Crystal  Symmetry  Method  Result
NaVMoO6  Cm  r²SCAN+rVV10  enthalpy of formation -2.34 eV/atom
Tl2AgGaF6  R-3  HSE06 hybrid DFT  computed energy gap 4.76 eV
Bi2Au3NaRb2  C2/m, No. 12  r²SCAN+rVV10  rigidity modulus 10 GPa; elastic modulus (E) 27 GPa
Rb2CuInCl6  R3  HSE06 hybrid DFT  computed energy gap 2.41 eV
ordered K0.5Na0.5Te  Pmma, No. 51  r²SCAN+rVV10  computed minimum direct band gap 1.04 eV
NiBa2Rb4Cs3  C2/m, No. 12  r2SCAN meta-GGA  magnetic moment 0.03 μB/atom
AlLiCs2F6  Fm-3m, No. 225  r²SCAN0  cell volume per atom 15.1 Å³/atom
K2IrCl6  Fm-3m  DFT (PBE)  magnetic moment 0.11 μB/atom